{"compound": "hydroxylated monoclinic HfO2(-111), with 2.3 terminal OH and 2.3 bridging OH per nm²", "system": "Nb atom (bonded to 5 Cl, and to O of the surface) of intact adsorbed NbCl5, coverage 0.76 per nm²", "method": "r²SCAN ΔSCF on r²SCAN+rVV10 geometries", "remark": "not checked against measurements; a bond of the surface opens; less sure for a transition metal in a compound", "initial-state part of the Nb 3d5/2 shift (relative to Nb bonded to 5 Cl in gaseous NbCl5) [eV]": -0.60}